Crystal	Space group	Case	Theory	Remark	Result
ScBi2AlO6	R3	-	SevenNet-0 (machine-learned potential)	without LO-TO splitting	highest Γ-point phonon frequency 670 cm^-1
TaVN2	P3m1	-2% uniaxial strain along [0001]	PET-OMat-S (machine-learned potential)	-	V/N 11.4 Å3/atom
Zn3SeTe2	Cmc21, no. 36	-	GLLB-SC	-	orientationally averaged effective hole mass (harmonic average) 0.256 m_e
CsAgPb2Br6	P4/mmm, no. 123	-	HSE06@PBE	-	calculated energy gap 1.68 eV
orthorhombic tridymite (SiO2)	C2221	-0.75% uniaxial strain along [100]	DFT (PBE)	-	strain energy 0.239 meV atom⁻¹; tension-positive uniaxial stress -0.492 GPa
MgPtTiO4	Imma, no. 74	+1% uniaxial strain along [001]	DFT (PBEsol)	-	V/N 11.9 Å3/atom
B1 LaAs	-	-2% biaxial strain in the (001) plane	PBEsol+SOC	-	calculated energy gap 0.00 eV
InSbSTe2	R3m, no. 160	-	HSE06@PBE	doubtful: the step to a band edge, which was taken from another method's bands, may not hold here	calculated energy gap 0.49 eV
Hf2ZrVSe8	P-3m1	+2% biaxial strain in the (0001) plane	PBE+D3(BJ)	-	perpendicular strain ε⊥ along the (0001) normal -1.027 %
SrCdDySbO6	F-43m, no. 216	-	MACE-MPA-0 (machine-learned potential)	-	formation energy from the elements -2.26 eV per atom
Ta2NbCN2	Pm, no. 6	-	DFT (PBEsol)	-	near-Fermi-level density of states (DOS, window half-width ≈ 0.2 eV) 0.224 states/eV per atom
AgBiPCl	-	sheet	DFT (PBEsol)	without LO-TO splitting	highest Γ-point phonon frequency 305 cm^-1